Calculated properties

Q: What does EAM (force field) give for rhombohedral Pt3Cu4 (space group R3)?
A: The bulk modulus B_0 is 177 GPa.

Task: estimate the PET-OMat-S (machine-learned potential) result for GaAl3SbPAs2 (space group Amm2).
Answer: bulk modulus B_0 63 GPa

Task: estimate the PBEsol result for orthorhombic Pt6Ni5Zn (space group Immm).
Answer: bulk modulus B_0 241 GPa

Q: What does PET-OMat-S (machine-learned potential) give for ZnCu2Al2Te6 (space group P1)?
A: The bulk modulus B_0 is 31 GPa.

Task: estimate the PBEsol result for Zr4AuAg (space group P4/mmm).
Answer: bulk modulus B_0 122 GPa

Task: estimate the rVV10 result for WMo2S3Te3 (space group Cm).
Answer: bulk modulus B_0 51 GPa

Q: What does PBEsol give for monoclinic InAlSe2 (space group C2/c)?
A: The bulk modulus B_0 is 22 GPa.

Q: What does SevenNet-0 (machine-learned potential) give for cubic Ni4CuSe8 (space group F-43m)?
A: The bulk modulus B_0 is 56 GPa.

Q: What does PBEsol give for monoclinic MnFe4PtNi2 (space group Cm)?
A: The bulk modulus B_0 is 184 GPa.

Q: What does PBEsol+D3(BJ) give for Ga2TeSe4 (space group I4/m)?
A: The bulk modulus B_0 is 34 GPa.

Q: What does r²SCAN give for rhombohedral KNa2Au3As2 (space group R-3m)?
A: The bulk modulus B_0 is 34 GPa.

Q: What does rVV10 give for monoclinic Sn4PtS8Se2 (space group Cm)?
A: The bulk modulus B_0 is 37 GPa.

Task: estimate the r²SCAN result for Fe2PdB2 (space group P4/mbm).
Answer: bulk modulus B_0 215 GPa

Task: estimate the SevenNet-0 (machine-learned potential) result for monoclinic Ti7C2N5 (space group C2/m).
Answer: bulk modulus B_0 286 GPa

Task: estimate the PBEsol result for Sc2W2C3 (space group C2/m).
Answer: bulk modulus B_0 177 GPa

Task: estimate the PBEsol result for In2TeS4 (space group I4/m).
Answer: bulk modulus B_0 20 GPa

Task: estimate the SevenNet-0 (machine-learned potential) result for triclinic Mn2VB4 (space group P1).
Answer: bulk modulus B_0 211 GPa

Q: What does PBEsol give for La3Ag2Zn (space group P4/mmm)?
A: The bulk modulus B_0 is 56 GPa.

Q: What does PET-OMat-S (machine-learned potential) give for TiNb3C2N2 (space group I4/mmm)?
A: The bulk modulus B_0 is 286 GPa.

Task: estimate the PET-MAD-S 1.6 (machine-learned potential) result for rhombohedral Ti6GaN (space group R-3).
Answer: bulk modulus B_0 122 GPa

Q: What does PBEsol give for rhombohedral In3Ga4P7 (space group R3m)?
A: The bulk modulus B_0 is 75 GPa.

Task: estimate the PBEsol result for orthorhombic LaPdIn4 (space group Cmcm).
Answer: bulk modulus B_0 74 GPa

Task: estimate the PBEsol result for monoclinic In2Ga2S3Se3 (space group C2).
Answer: bulk modulus B_0 75 GPa

Q: What does EAM (force field) give for rhombohedral TaWMo4Al2 (space group R-3m)?
A: The bulk modulus B_0 is 177 GPa.